Simulation summary

Task: estimate the transition-state theory on RPBE with PBEsol's prefactor result for a single Fe adatom on W(211) (remark: the same calculation in r2SCAN+rVV10 missed its lab check on barriers).
Answer: rate per path of hopping in the easiest direction (25 °C) 7000 s⁻¹, rate per path of hopping in the easiest direction (100 °C) 380000 s⁻¹, rate per path of hopping in the easiest direction (250 °C) 3.6e+07 s⁻¹ and rate per path of hopping in the easiest direction (400 °C) 4.5e+08 s⁻¹